Calculated properties

We ran PBE0-D3(BJ)//ωB97X-D3(BJ) on the gas-phase ion-pair formation e⁻ + ZrCl3(OPh) → ZrCl3⁺ + OPh⁻ + e⁻ (remark: not checked against measurements) and found that its thermodynamic threshold (T = 0 K) is 9.78 eV.
When an O atom (bonded to 1 In and 2 Ga; 2.74 Å from the defect) at an O vacancy holding two H (charge +2; as one H on metal and a hydroxyl; the missing O was bonded to 1 In and 2 Ga; nearest metals In at 1.8 Å, Ga at 1.8 Å, Ga at 2.7 Å, Ga at 2.9 Å and Ga at 3.5 Å) in In-Ga-O in the amorphous phase (In:Ga at. ratio 3:1) is calculated with HSE06 on r²SCAN geometries (remark: such values missed their lab check; a learned potential made the glass), the ¹⁷O C_Q is 5.15 MHz.
When an isolated pair of neutral S and La atoms (lowest electronic state found, spin-unrestricted) is calculated with scalar-relativistic r²SCAN, the S² expectation value at an internuclear distance of 0.6 Å is 0.76, the S² expectation value at an internuclear distance of 0.7 Å is 0.75, the S² expectation value at an internuclear distance of 0.8 Å is 0.76, the S² expectation value at an internuclear distance of 0.9 Å is 0.82, the S² expectation value at an internuclear distance of 1 Å is 0.75 and the S² expectation value at an internuclear distance of 1.1 Å is 3.76.
We ran r²SCAN-D4//ωB97X-D3(BJ) on gaseous NbH (name: niobium monohydride) (remark: not checked against measurements; a ground state's spin is unsure) and found that its adiabatic electron affinity (AEA) is 0.53 eV and its vertical detachment energy (VDE) of the anion is 0.53 eV.
We ran r2SCAN meta-GGA on an O atom (bonded to 3 Ga; 3.01 Å from the defect) at interstitial H (charge -1; as a hydroxyl; nearest metals Ga at 2.0 Å, Ga at 2.5 Å, Ga at 2.5 Å, Ga at 3.1 Å and Ga at 3.7 Å) in amorphous Ga2O3 (remark: not checked against measurements; a learned potential made the glass; metals trap two of the electrons, and in HSE06 such forms are almost never as stable as charge +1; without the cell's charged background, about 0.2 eV higher per unit of positive charge; with the core hole its sign may differ) and found that its O 1s BE shift (initial state only) vs. mean O BE of the defect-free film is -0.27 eV and its O 1s BE shift (initial state only, same atom, defective minus pristine) is 0.06 eV.
When CH3F(ads) → CH3(ads) + F(ads) on the Ru(0001) surface is calculated with harmonic transition-state theory on rev-vdW-DF2 (remark: this method missed its lab check on barriers), the log10 k_f(200 °C) in s⁻¹ is -0.2, the log10 k_f(300 °C) in s⁻¹ is 1.8, the log10 k_f(400 °C) in s⁻¹ is 3.3, the log10 of the backward rate constant in site⁻¹ s⁻¹ at 300 °C and unit coverages is -8.7 and the log10 of the reaction probability per incident gas molecule at 300 °C is -10.5.
We ran DFT (PBEsol) on the band of the bend of GeH bonded to Ge and two Si (2 modes per cell) at the reacting site after the step SiH3CH3(g) → SiH2CH3* + H* (at the two atoms of one dimer (bare Ge and bare Ge)) on otherwise H-covered Si(001)-2×1 (2.4 nm² cell) (remark: not checked against measurements; the product may have lower forms; rough, from few k-points) and found that its total in-plane IR intensity per cell (both components added) is 640 km/mol.
We ran rev-vdW-DF2 on N at a subsurface interstitial site of Ir(111) (N coverage 10.3 atoms/nm² (6 per cell), most weakly bound atom at its most stable subsurface site within 2.15 Å of the surface, the rest staying adsorbed) (remark: this method missed its lab check on pure metals; reference state: metastable, as a structure with two adatoms bonded lies lower) and found that its energy relative to the adsorbed state N* is 0.80 eV.
We ran PBE0-D3(BJ)//ωB97X-D3(BJ) on the gas-phase ion-pair formation e⁻ + P(NH2) → P⁺ + NH2⁻ + e⁻ (remark: not checked against measurements; a ground state's spin is unsure) and found that its thermodynamic threshold (T = 0 K) is 13.17 eV.
We ran LAK on r²SCAN geometries on a Zn atom (bonded to 5 O; 3.45 Å from the defect) at an O vacancy holding one H (charge -1; as H on metal; the missing O was bonded to 2 In and 2 Ga; nearest metals Ga at 1.8 Å, Ga at 2.3 Å, In at 2.5 Å, Zn at 3.4 Å and In at 3.5 Å) in a-InGaZnO4 (cooling rate 270 K/ps) (remark: such values missed their lab check; a learned potential made the glass; the structure isn't a minimum in HSE06; it may ionize in a larger cell; metals trap two of the electrons, and in HSE06 such forms are almost never as stable as charge +1; includes a lasting rearrangement of the glass) and found that its ⁶⁷Zn quadrupolar coupling constant C_Q is 25.0 MHz.
When the reaction O-SiCl3* + NH3 → O-SiCl2(NH2)* + HCl (co-reactant's ligand exchange; following O-H* + SiCl4 → O-SiCl3* + HCl; the grafted Si is bonded to one O of the surface) on α-cristobalite SiO2(101) with 4.9 single silanols per nm² (1.63 nm² cell) is calculated with ωB97M-V//r²SCAN+rVV10 (remark: not checked against measurements), the reaction energy after desorption of the gaseous product, relative to the separated reactants is 0.05 eV, the energy of reaction from isolated reactants to isolated products, at the best site identified is -0.05 eV, the reaction energy ΔE, separated reactants → adsorbed products (before desorption) is -0.42 eV and the desorption energy of the gaseous product is 0.47 eV.
We ran RPBE//rev-vdW-DF2 on Mo(PF2)2(PF3)3 on Mo(110) (remark: the same calculation in rev-vdW-DF2 missed its lab check; a bond is so stretched that an adsorbate may be little more than its pieces; some starts fell apart, so it may be short-lived) and found that its energy of formation from Mo(s), HF(g), PH3(g) and H2(g) is -7.38 eV.
When the nearest metal to an H on metal at an O vacancy holding one H (charge -1; with two electrons trapped on metals) in amorphous In-Zn oxide (In:Zn = 1:5) is calculated with HSE06 ΔSCF on r²SCAN geometries (remark: not checked against measurements; a learned potential made the glass; most sites may ionize in a larger cell; most sites are probably less stable than at charge +1), the Zn 2p XPS BE shift variability between sites where the probed atom is Zn (1 SD, n = 4) is 0.34 eV.
We ran r²SCAN+rVV10 on one Ar atom in glassy GeS2 (saddle point at a single cell's diffusion bottleneck, whose center is 2.34 Å from the closest atom of the guest-free glass, closest contact d(Ar–S) = 3.11 Å) (remark: a learned potential made the glass; what the saddle joins is unconfirmed; the barrier is only a lower bound for its path) and found that its maximum guest harmonic frequency in the frozen-host approximation is 160 cm-1 and its rigid-host harmonic frequency ω of guest mode 2 (in descending order of frequency) is 70 cm-1.
We ran r²SCAN+rVV10 on a gain peak (mostly the symmetric Si-H stretch of SiH3 bonded to O) in the infrared difference spectrum (after less before, reacting groups only, field normal to the surface, 20 cm-1 line width) of the step O-H* + SiH3(NSi2H6) → O-SiH3* + disilazane on hydroxyl-terminated α-Al2O3(0001) (15.3 μ-OH/nm²) (simulation cell of 1.4 nm²) (remark: such values missed their lab check in r2SCAN+rVV10; the product may have lower forms) and found that its harmonic vibrational frequency is 2203 cm-1.
We ran rev-vdW-DF2 on SiH3N(CH3)2 adsorbed on Co/Si-terminated CoSi(100) precovered with 1.3 iPr-amd per nm² (1.56 nm² cell, iPr-amd: N,N'-diisopropylacetamidinate) (remark: it may split as it lands) and found that its nearest-neighbour N_ads–Si_surf distance is 2.01 Å, its nearest-neighbour Si_ads–Co_surf distance is 2.20 Å, its nearest-neighbour distance from adsorbate Si to surface Si is 2.76 Å, its nearest-neighbour H_ads–Co_surf distance is 1.52 Å, its r(C–N) within the adsorbate is 1.48 Å and its r(N–Si) within the adsorbate is 1.88 Å.
We ran r2SCAN meta-GGA on C at the coincidence interface of Ru(0001) with N-terminated TiN(111) (one solute atom per 1.01 nm², matched at 16:13 surface cells, rotated by 13.9°, TiN strained by 0.3% and 0.3%) (remark: not checked against measurements; an idealized interface, with no sites tried inside the TiN) and found that its free-surface segregation energy from an interstitial site in bulk Ru (negative if bound), solute on the Ru fracture surface is -1.73 eV.
We ran PBE0-D3(BJ)/SMD//B3LYP-D4 on the aqueous cleavage of the Si-O bond of Si(CH3)2(OH)-OSi(OH)3 (a cluster model of a low-k organosilicate) by H3PO4 (3 further explicit waters, etchant at 1 mol/L, direct path with no adduct) (remark: this method missed its lab check; the change with temperature is unreliable) and found that its log10 of the pseudo-first-order Eyring rate constant per bond in s⁻¹ at 80 °C and 1 mol/L etchant is -2.7 and its log10 of the pseudo-first-order Eyring rate constant per bond in s⁻¹ at 160 °C and 1 mol/L etchant is -1.8.
We ran r²SCAN+rVV10 on the 180° wall between polar domains on the (10-10) plane of wurtzite Ga0.917La0.083N (IDB* zigzag wall, one random alloy configuration, 216-site supercell) (remark: not checked against measurements) and found that its domain wall energy is 231 mJ/m² and its mean barrier for sideways motion of the flat domain wall by one step is 537 mJ/m².
We ran harmonic transition-state theory on r²SCAN+rVV10//rev-vdW-DF2 on the reaction MoO(NH2)Cl* → MoOCl* + NH2* on Mo/N-terminated β-Mo2N(001) (remark: the same calculation in rev-vdW-DF2 missed its lab check on barriers) and found that its log10 k_f(200 °C) in s⁻¹ is 5.6, its log10 k_f(300 °C) in s⁻¹ is 6.9, its log10 k_f(400 °C) in s⁻¹ is 7.8 and its log10 of the backward rate constant in site⁻¹ s⁻¹ at 300 °C and unit coverages is 7.8.
When Al(N(CH3)2)F2* decomposition to Al(N(CH3)2)F* + F* over the Al/Ni-terminated (110) surface of NiAl is calculated with r²SCAN+rVV10//rev-vdW-DF2 (remark: the same calculation in rev-vdW-DF2 missed its lab check), the activation barrier relative to the adsorbed reactant is 0.94 eV and the transition-state energy relative to the gas-phase reactant is -1.66 eV.
We ran RPBE//r²SCAN+rVV10 on the reaction O(surface) + Br2(g) → 2 Br(surface) + 1/2 O2(g) on initially bare bixbyite In2O3(111), after replacing 3.4 O per nm² by 2 Br each (1.78 nm² cell) (remark: not checked against measurements; a rebuilt layer, which a real surface needn't reach) and found that its mean energy change of the reaction on going from zero to this coverage is -0.28 eV.
We ran HSE06 hybrid DFT on Mn on Zr's site in ZrO2 (P42/nmc) (remark: less sure for a partly filled d or f shell; a charge may not be stable; the host's gap may be too narrow; this method missed its lab check) and found that its triple donor level (+2/+3) above E_v is 0.15 eV and its triple donor level (+2/+3) below E_c is 5.59 eV.
We ran RPBE//rev-vdW-DF2 on CNH2/Ti5Si3(0001) with mixed Si/Ti termination (remark: the same calculation in rev-vdW-DF2 missed its lab check; its magnetic state may differ from rev-vdW-DF2's; the program warned about an electronic state) and found that its formation energy (gas-phase references: CH4, NH3, H2) is 1.10 eV.